First-principles data

Within r2SCAN with HSE06 band edges, an Ag-on-Hg antisite defect (Ag(Hg)) in AgHg2AlS4 (No. 121) (in the growth that favours it most) is found to have a formation energy with Fermi level at valence band top (charge +3) of 0.94 eV, a formation energy with Fermi level at valence band top (charge 0) of 0.94 eV and a formation energy with Fermi level at valence band top (charge -1) of 1.17 eV. S on Se's site in HfSe3 (P21/m) (site 2e at 0.74 0.25 0.45, in the growth that favours it most) was studied in r2SCAN+rVV10 with HSE06 band edges, where its formation energy with Fermi level at valence band top (charge 0) equals 0.05 eV. Within r2SCAN with HSE06 band edges, B vacancy in CaSn(BO3)2 (R-3) (in the growth that favours it most) (remark: further charges may be stable) is found to have a formation energy with Fermi level at valence band top (charge -3) of 14.85 eV. Within r2SCAN+rVV10 with HSE06 band edges, Li on the Sr site (Li(Sr)) in Sr3AlAs3 (No. 64) (site 8f at 0 0.17 0.15, in the growth that favours it most) (remark: further charges may be stable) is found to have a formation energy with Fermi level at valence band top (charge 0) of 1.38 eV and a formation energy with Fermi level at valence band top (charge -1) of 1.67 eV.